DFT results

Compound & Symmetry & System & Functional & Result \\
\hline
SrGaB$_2$O$_6$ & No. 148 & - & DFT-LDA & mean atomic volume 11.0 Å3/atom \\
Zr$_3$Ag & No. 223 & - & DFT (PBEsol) & mean density of states in a window of roughly ±0.2 eV centred on E$_F$ 1.307 states/eV per atom \\
chalcostibite copper antimony disulfide & - & -2.4% strain along the [010] axis, no transverse cell relaxation & r2SCAN meta-GGA & softest optical mode frequency at q = 0 (negative if unstable) 35.10 cm⁻¹ \\
half-Heusler ZrCoBi & - & - & r2SCAN meta-GGA & mean atomic volume 19.7 Å3/atom \\
SrPtGa$_2$Si & No. 107 & with the lattice vectors of SrPtAl$_2$Si & r2SCAN meta-GGA & ρ(300 K) 18.4 μΩ cm \\
PtZn$_3$ & No. 25 & - & r2SCAN meta-GGA & ρ(300 K) 9.4 μΩ cm \\
NiZrO$_3$ & No. 148 & - & PBEsol+SOC & theoretical energy gap 1.03 eV \\
Na2MoBr6 & R-3 & -1.5% uniaxial strain along [11-20] & HISS & magnetization M 0.22 μB/atom \\
ZrGaAl$_2$ & No. 139 & - & DFT-LDA & mean atomic volume 16.8 Å3/atom \\
SrTiF$_6$ (strontium hexafluorotitanate) & No. 166 & - & r2SCAN meta-GGA & lattice constant a 7.157 Å; c-axis lattice parameter 6.985 Å; crystallographic density D$_x$ 4.011 g cm⁻³; mean nearest-neighbour (NN) spacing 1.965 Å; shortest bond length from Ti to its first coordination sphere 1.867 Å; largest Ti–ligand distance in the first coordination shell 1.867 Å \\
BiSbO$_4$ (bismuth antimonate) & No. 8 & - & DFT-LDA & average electron effective mass 1.21 m_0 \\
orthorhombic silver aluminate & - & - & MACE-MPA-0 (machine-learned potential) & enthalpy of formation -2.03 eV atom⁻¹ \\